Simulation summary

ωB97M-V//ωB97X-D3(BJ) run on gaseous WO(OH)(OtBu), name: (tert-butoxo)(hydroxo)oxotungsten (remark: not checked against measurements) finished: adiabatic ionization energy = 7.37 eV
ωB97M-V//ωB97X-D3(BJ) run on gaseous V(CF3)Cl2, name: dichloro(trifluoromethyl)vanadium (remark: not checked against measurements) finished: adiabatic ionization energy (the cation is rearranged) = 8.11 eV
ωB97M-V//ωB97X-D3(BJ) run on gaseous CH2ClCH2 (remark: not checked against measurements) finished: adiabatic ionization energy (the cation is rearranged) = 7.56 eV
B2GP-PLYP-D3(BJ)//ωB97X-D3(BJ) run on gaseous Rh(O2CH)2, name: bis(formato)rhodium (remark: not checked against measurements; a ground state's spin is unsure) finished: adiabatic ionization energy = 9.20 eV
CCSD(T)//ωB97X-D3(BJ) run on gaseous Si(O)HBr, name: bromohydridooxosilicon (remark: the ion is at best metastable) finished: adiabatic ionization energy = 10.59 eV
ωB97M-V//ωB97X-D3(BJ) run on gaseous SnCl2(NC4H8), name: dichloro(pyrrolidino)tin (remark: not checked against measurements) finished: adiabatic ionization energy = 8.00 eV
r²SCAN-D4//ωB97X-D3(BJ) run on gaseous SiHF, name: fluorosilylene finished: adiabatic ionization energy = 9.21 eV
B2GP-PLYP-D3(BJ)//ωB97X-D3(BJ) run on gaseous Al(CH2SiMe3)Cl2, name: dichloro(trimethylsilylmethyl)aluminium (remark: not checked against measurements) finished: adiabatic ionization energy (the cation is rearranged) = 9.02 eV, adiabatic electron affinity = 0.87 eV, anion vertical detachment energy = 1.96 eV
r²SCAN-D4//ωB97X-D3(BJ) run on gaseous Me2SO, name: dimethyl sulfoxide finished: adiabatic ionization energy = 8.52 eV
PBE0-D3(BJ)//ωB97X-D3(BJ) run on gaseous InCl(OtBu), name: (tert-butoxo)chloroindium (remark: not checked against measurements; the ion is at best metastable) finished: adiabatic ionization energy = 7.40 eV
CCSD(T)//ωB97X-D3(BJ) run on gaseous Zn(NHtBu), name: (tert-butylamido)zinc (remark: not checked against measurements; the ion is at best metastable) finished: adiabatic ionization energy = 7.30 eV
r²SCAN-D4//ωB97X-D3(BJ) run on gaseous GaMe2(CH2tBu), name: dimethyl(neopentyl)gallium (remark: not checked against measurements) finished: adiabatic ionization energy = 7.76 eV
ωB97M-V//ωB97X-D3(BJ) run on gaseous GaMe(NH2)2, name: diamido(methyl)gallium (remark: not checked against measurements) finished: adiabatic ionization energy = 8.66 eV
CCSD(T)//ωB97X-D3(BJ) run on gaseous AlMeBr, name: bromo(methyl)aluminium finished: adiabatic ionization energy = 6.85 eV
PBE0-D3(BJ)//ωB97X-D3(BJ) run on gaseous PtS2, name: platinum disulfide (remark: not checked against measurements; a ground state's spin is unsure) finished: adiabatic ionization energy (the cation is rearranged) = 9.32 eV
ωB97M-V//ωB97X-D3(BJ) run on gaseous Se(NH2)(NEtMe), name: amido(ethylmethylamido)selenium (remark: not checked against measurements; the ion is at best metastable) finished: adiabatic ionization energy = 7.31 eV, adiabatic electron affinity (the anion is in loosely held pieces) = -0.10 eV, anion vertical detachment energy (the anion is in loosely held pieces) = 2.09 eV
CCSD(T)//ωB97X-D3(BJ) run on gaseous RuO4, name: ruthenium tetroxide (remark: not checked against measurements) finished: adiabatic ionization energy = 12.39 eV, adiabatic electron affinity = 2.82 eV
CCSD(T)//ωB97X-D3(BJ) run on gaseous AlMe2(NSi2H6), name: (disilylamido)dimethylaluminium (remark: not checked against measurements) finished: adiabatic ionization energy = 8.95 eV, adiabatic electron affinity = 0.29 eV, anion vertical detachment energy = 1.23 eV
B2GP-PLYP-D3(BJ)//ωB97X-D3(BJ) run on gaseous GaHMe2, name: hydridodimethylgallium (remark: not checked against measurements) finished: adiabatic ionization energy = 8.87 eV
B2GP-PLYP-D3(BJ)//ωB97X-D3(BJ) run on gaseous NiCp2, name: bis(cyclopentadienyl)nickel (remark: this method's mean absolute error is over its lab check's limit; spin-contaminated; a structure keeps a stray imaginary mode) finished: adiabatic ionization energy = 6.50 eV
ωB97M-V//ωB97X-D3(BJ) run on gaseous InCl2(CO), name: carbonyldichloroindium (remark: not checked against measurements) finished: adiabatic ionization energy = 7.61 eV
ωB97M-V//ωB97X-D3(BJ) run on gaseous V(NEtMe)3, name: tris(ethylmethylamido)vanadium (remark: not checked against measurements) finished: adiabatic ionization energy (the cation is rearranged) = 5.83 eV, adiabatic electron affinity = 0.72 eV, anion vertical detachment energy = 1.17 eV
B2GP-PLYP-D3(BJ)//ωB97X-D3(BJ) run on gaseous ReI2, name: rhenium diiodide (remark: not checked against measurements) finished: adiabatic ionization energy = 8.22 eV, adiabatic electron affinity = 2.40 eV
ωB97M-V//ωB97X-D3(BJ) run on gaseous GaCl(OiPr), name: chloro(isopropoxo)gallium (remark: not checked against measurements; the ion is at best metastable) finished: adiabatic ionization energy = 7.44 eV